| Compound | Space group | Functional | Pb 6s orbital occupancy per atom | Occupied Pb 6s band center relative to the valence band maximum [eV] | Pb 6p orbital occupancy per atom | Se 4p orbital occupancy per atom | Occupied Se 4p band center relative to the valence band maximum [eV] |
|---|---|---|---|---|---|---|---|
| SrPb5Se6 | C2/m | r2SCAN+rVV10 | 1.9 | -7.26 | 1.6 | 4.7 | -2.11 |